First-principles data

SiCl4 adsorbed on Ir(111); rev-vdW-DF2 (remark: this method missed its lab check); adsorption energy (negative if bound) -0.47 eV; formation energy (against HCl(g), SiH4(g) and H2(g)) -3.63 eV
N2 adsorbed on fluorinated monoclinic ZrO2(-111), with 18.0 F per nm², coverage 0.75 per nm², intact; r2SCAN+rVV10 (remark: not checked against measurements; the surface is metastable, as it has a lower form); adsorption energy (negative if bound) -0.23 eV
HCl adsorbed on α-quartz SiO2(10-10) with 7.6 vicinal silanols per nm², coverage 0.76 per nm², intact; CCSD(T)-corrected RPA+rSE//r2SCAN+rVV10 (remark: not checked against measurements); adsorption energy (negative if bound) -0.29 eV
adsorbed Al(C2H5)3 on NiAl(110) (mixed Al/Ni termination, CO precoverage 4.3 nm⁻²), simulation cell of 0.94 nm² in the surface plane; rev-vdW-DF2 (remark: this method missed its lab check on clean surfaces; it may split as it lands); adsorption energy (negative if bound) -1.18 eV; change in adsorption energy from the clean surface (positive if weaker) 0.02 eV
SiH2Cl2/monolayer WSe2, freestanding, molecularly adsorbed at 0.66 per nm²; rev-vdW-DF2//r2SCAN+rVV10 (remark: not checked against measurements); adsorption energy (negative if bound) -0.31 eV
GaEt3 adsorbed on Si(100)-(2×1), with one F on each dimer atom, coverage 0.85 per nm², intact; RPBE-D3//r2SCAN+rVV10 (remark: not checked against measurements; at best metastable, as a reacted form is lower in r2SCAN+rVV10); adsorption energy (negative if bound) -0.38 eV
Pt(111) with adsorbed H2O; optB88-vdW//rev-vdW-DF2 (remark: the same calculation in rev-vdW-DF2 missed its lab check); adsorption energy (negative if bound) -0.41 eV
HCN adspecies on the Si termination of tetragonal MoSi2(112); r2SCAN+rVV10//rev-vdW-DF2 (remark: the same calculation in rev-vdW-DF2 missed its lab check; the surface itself rearranges); adsorption energy (negative if bound) -1.81 eV; formation energy (against CH4(g), NH3(g) and H2(g)) 1.77 eV
AlMe3 adsorbed on a free monolayer of MoS2, molecularly adsorbed at 0.72 per nm²; RPA+rSE@PBEsol//r2SCAN+rVV10 (remark: not checked against measurements; counts from the monomer, though the vapour can be largely dimers); adsorption energy (negative if bound) -0.55 eV
acetone adsorbed on TiN(111), with a full layer of NH in the places of the next N, molecularly adsorbed at 1.08 per nm²; rev-vdW-DF2 (remark: not checked against measurements; an idealized termination); adsorption energy (negative if bound) -0.36 eV
H2S on the bare tantalum (110) surface, molecularly adsorbed at 0.81 per nm²; RPBE (remark: the same calculation in r2SCAN+rVV10 missed its lab check; at best metastable, as a reacted form is lower in r2SCAN+rVV10); adsorption energy (negative if bound) -0.67 eV
HF adsorbed on OH-terminated amorphous Al2O3 (7.2 OH nm⁻²), molecularly adsorbed at 0.90 per nm²; RPA@PBEsol//r2SCAN+rVV10 (remark: not checked against measurements; one small patch, and a learned potential made the glass; the surface is metastable, as it has a lower form; at best metastable, as a reacted form is lower in r2SCAN+rVV10); adsorption energy (negative if bound) -0.70 eV
Al(CH3)2I adsorbed on Cu(111); optB88-vdW//rev-vdW-DF2 (remark: the same calculation in rev-vdW-DF2 missed its lab check); adsorption energy (negative if bound) -1.67 eV; formation energy (against Al(s), CH4(g), HI(g) and H2(g)) -1.60 eV
Al(C2H5)2(CH3O) adsorbed on Al-terminated Al3Ta(110); rev-vdW-DF2 (remark: this method missed its lab check; some starts fell apart, so it may be short-lived); adsorption energy (negative if bound) -2.15 eV; formation energy (against Al(s), CH4(g), H2O(g) and H2(g)) 1.11 eV
acetylacetone (enol) adsorbed on bare β-Ga2O3(010), molecularly adsorbed at 0.73 per nm²; r2SCAN+rVV10 (remark: the surface is metastable, as it has a lower form; at best metastable, as a reacted form is lower in r2SCAN+rVV10; a bond of the surface opens); adsorption energy (negative if bound) -2.29 eV
HCl adsorbed on the clean β-Si3N4(10-10) surface, molecularly adsorbed at 0.76 per nm²; RPA@PBEsol//r2SCAN+rVV10 (remark: not checked against measurements; at best metastable, as a reacted form is lower in r2SCAN+rVV10); adsorption energy (negative if bound) -0.49 eV
adsorbed SiH3Cl on Ni/Si-terminated NiSi(111); rev-vdW-DF2 (remark: this method missed its lab check); adsorption energy (negative if bound) -0.35 eV; formation energy (against SiH4(g), HCl(g) and H2(g)) -1.11 eV
Zr(NEtMe)4 adsorbed on a free sheet of graphene, molecularly adsorbed at 0.77 per nm²; rev-vdW-DF2//r2SCAN+rVV10 (remark: not checked against measurements); adsorption energy (negative if bound) -0.74 eV
adsorbed H2 on Al/Co-terminated CoAl(110); r2SCAN+rVV10//rev-vdW-DF2 (remark: the same calculation in rev-vdW-DF2 missed its lab check; some starts fell apart, so it may be short-lived; the slab's lower magnetic state isn't used); adsorption energy (negative if bound) -0.04 eV
Co(tmeda)Cl2 adsorbed on Co/Si-terminated CoSi(100), tmeda: tetramethylethylenediamine; r2SCAN+rVV10//rev-vdW-DF2 (remark: the same calculation in rev-vdW-DF2 missed its lab check; the energy of spin polarization is rev-vdW-DF2's; the slab's lower magnetic state isn't used); adsorption energy (negative if bound) -3.18 eV; formation energy (against Co(s), CH4(g), NH3(g), HCl(g) and H2(g)) 1.82 eV
Al(CH3CH(CH2)CH3)2Cl/IrAl(110) (Al/Ir termination); RPBE//rev-vdW-DF2 (remark: the same calculation in rev-vdW-DF2 missed its lab check; an adsorbate has partly split); adsorption energy (negative if bound) -0.22 eV; formation energy (against Al(s), CH4(g), HCl(g) and H2(g)) 5.03 eV
Mo(CO)6 on the monoclinic HfO2(-111) facet, hydroxylated with 2.3 terminal and 2.3 bridging OH per nm² and carrying 2.3 H2O per nm², molecularly adsorbed at 0.76 per nm²; RPA+rSE@PBEsol//r2SCAN+rVV10 (remark: not checked against measurements); adsorption energy (negative if bound) -0.65 eV
ZrCp(NMe2)3 adsorbed on Si0.5Ge0.5(100)-(2×1), with one H on each dimer atom, molecularly adsorbed at 0.82 per nm²; RPBE-D3//r2SCAN+rVV10 (remark: not checked against measurements; one random arrangement of the alloy); adsorption energy (negative if bound) -0.64 eV
adsorbed SiH2I2 on the silicon-terminated (210) surface of TiSi (indexed with b < c < a); r2SCAN+rVV10//rev-vdW-DF2 (remark: the same calculation in rev-vdW-DF2 missed its lab check; some starts fell apart, so it may be short-lived); adsorption energy (negative if bound) -2.03 eV; formation energy (against HI(g), SiH4(g) and H2(g)) -3.44 eV